DFT results

Crystal  Space group  Case  Theory  Result  observed
C₈H₁₀N₂O₆  P1  under 4.5 GPa  r²SCAN+rVV10  calculated band gap 2.34 eV  -
Zr₂Hf₂PtSe₁₀  P3m1  ε_[112̄0] = +1.5%, uniaxial  r²SCAN+rVV10  lattice constant a 3.761 Å; cell parameter along the c axis 30.17 Å; density ρ 6.785 g/cc; mean nearest-neighbor separation 2.642 Å; shortest Se–X distance (X in the first shell) 2.519 Å; longest Se–neighbour distance in the first coordination sphere 2.697 Å  -
BaIrPb  P4/nmm  -  SOGGA  electronic DOS in a window of about ±0.2 eV centered on the Fermi energy 0.729 states/eV per atom  -
Au₅Sn  R32  -  optB88-vdW  calculated band gap 0.00 eV  band gap 0 eV (a metal, no gap)
Ba₅Ga₅Ge  P6̄m2  -  N12  electronic DOS in a window of about ±0.4 eV centered on the Fermi energy 0.474 states/eV per atom  -
HfTiGe  P4/nmm  under biaxial strain of +2% in the (110) plane  DFT-PBEsol  electronic DOS in a window of about ±0.2 eV centered on the Fermi energy 0.786 states/eV per atom; E_strained − E_unstrained 12.79 meV/atom; average in-plane stress (tensile positive) 5.918 GPa  -
alpha-selenium dioxide  -  applied [110]–[001] shear of +2.25%  HSE06+D3(BJ)  calculated direct gap Eg,dir 5.301 eV; median of the optical transition energies 8.554 eV  -
Y4BiTe3  Cmmm  -  DFT-PBEsol  electronic DOS in a window of about ±0.4 eV centered on the Fermi energy 0.504 states/eV per atom; configurational energy (I4/mmm ordering taken as zero) 1.403 meV/atom  -